compound; system; method; Wiberg bond order (WBO) of the titanium–nitrogen bond to the leaving group; intrinsic atomic orbital (IAO) charge on the Ti center [e]; q_IAO(leaving N) [e]
the first intermediate in the aqueous cleavage of the Ti-N bond of TiF3-NH2 (a cluster model of the oxidised surface of a nitride of Ti) by H3PO4; "3 further explicit waters, etchant at 1 mol/L, a path on which the metal first binds the new group; at this point: with the bond whole and a new group other than water on the metal"; ωB97M-V/SMD//B3LYP-D4; 0.40; 1.60; -0.78